Simulation summary

## ZrSn3Se8 (P2/m), two-dimensional (2D) nanosheet, 1L nanosheet
HSE06+D3 results
mean nearest-neighbour distance: 2.695 Å
vertical distance between the top and bottom atoms: 3.161 Å
lattice parameter along the a axis: 6.604 Å
cell length b: 7.630 Å